Calculated properties

harmonic transition-state theory on optB88-vdW//rev-vdW-DF2 predicts that the reaction Ru(acac)3* + O* → Ru(CH3C(O)CHC(CH2)O)(acac)2* + OH* on Ru(0001) precovered with 5.0 O per nm² (1.59 nm² cell, acac: acetylacetonate) (remark: the same calculation in rev-vdW-DF2 missed its lab check on clean surfaces' barriers; may be too fast, as any rise to the separated fragments isn't counted) has a log10 of the forward reaction rate per site in s⁻¹ at unit coverages and 200 °C of 3.3, a log10 of the forward reaction rate per site in s⁻¹ at unit coverages and 300 °C of 5.0 and a log10 of the forward reaction rate per site in s⁻¹ at unit coverages and 400 °C of 6.1.
harmonic transition-state theory on RPBE//rev-vdW-DF2 gives conversion of the ring species cyclo[C(CH<sub>3</sub>)CCCHCH(O)]* to cyclo[C(CH<sub>2</sub>)CCCHCH(O)]* with release of H* onto Ir(100) a base-10 logarithm of the forward reaction rate constant in s⁻¹ at 200 °C of 5.0, a base-10 logarithm of the forward reaction rate constant in s⁻¹ at 300 °C of 6.4, a base-10 logarithm of the forward reaction rate constant in s⁻¹ at 400 °C of 7.4 and a log10 of the reverse reaction rate per site in s⁻¹ at unit coverages and 300 °C of 5.8.
harmonic transition-state theory on r2SCAN+rVV10//rev-vdW-DF2 predicts that the bond scission of adsorbed CH<sub>3</sub>O that gives CH<sub>3</sub>* and O* on rhodium (100) (remark: the same calculation in rev-vdW-DF2 missed its lab check on barriers) has a base-10 logarithm of the forward reaction rate constant in s⁻¹ at 200 °C of -2.1, a base-10 logarithm of the forward reaction rate constant in s⁻¹ at 300 °C of 0.6, a base-10 logarithm of the forward reaction rate constant in s⁻¹ at 400 °C of 2.5 and a log10 of the reverse reaction rate per site in s⁻¹ at unit coverages and 300 °C of -3.2.
harmonic transition-state theory on optB88-vdW//rev-vdW-DF2 predicts that the reaction Ni(dmap)* + H* → Ni* + Hdmap* on Ni/Si-terminated NiSi(010) (axes b < a < c) (Hdmap: 1-dimethylamino-2-propanol, dmap: 1-dimethylamino-2-propoxide) (remark: the same calculation in rev-vdW-DF2 missed its lab check on barriers; only an estimate, as no saddle converged) has a log10 of the forward reaction rate per site in s⁻¹ at unit coverages and 200 °C of -6.3, a log10 of the forward reaction rate per site in s⁻¹ at unit coverages and 300 °C of -2.8, a log10 of the forward reaction rate per site in s⁻¹ at unit coverages and 400 °C of -0.4 and a log10 of the reverse reaction rate per site in s⁻¹ at unit coverages and 300 °C of 11.6.